Hf4Ga2CN (P-3m1) by PET-MAD-S 1.6 (machine-learned potential) => lowest optical phonon at the zone centre (negative if imaginary) 56.26 cm⁻¹
epsilon-FeSi-type NiSi, +2.4% [001] uniaxial strain, lateral dimensions fixed by PET-MAD-S 1.6 (machine-learned potential) => lowest optical phonon at the zone centre (negative if imaginary) 87.93 cm⁻¹
RbPbIrH6 (F-43m, no. 216) by DFT-PBEsol => lowest optical phonon at the zone centre (negative if imaginary) 39.76 cm⁻¹, mean electronic relative permittivity 5.548, long-wavelength refractive index (mean over directions) 2.356, birefringence (extraordinary less ordinary index) 0.000
In3AlAs2Bi2 (P3m1, no. 156) by PET-OMat-S (machine-learned potential) => lowest optical phonon at the zone centre (negative if imaginary) 19.28 cm⁻¹